Simulation summary

Compound  Symmetry  System  Functional  Result
RuCo₂Si₆  P3̄m1  -  LAK  density of states N(E) averaged over approximately EF ± 0.2 eV 0.324 states/eV per atom
Ba2CoTaO6  P4/mmm  -  DFT-LDA  density of states N(E) averaged over approximately EF ± 0.2 eV 0.382 states/eV per atom; spin polarization near EF -61.48 %; largest single-site spin moment (m_max) 1.894 Bohr magnetons
SnPbGe₂  R3m  -  revTPSS  density of states N(E) averaged over approximately EF ± 0.2 eV 0.111 states/eV per atom
MgAg  R3̄m  -1.5% isotropic strain within the (0001) plane  PBEsol+SOC  density of states N(E) averaged over approximately EF ± 0.2 eV 0.320 states/eV per atom; average vF 10.48 10⁵ m/s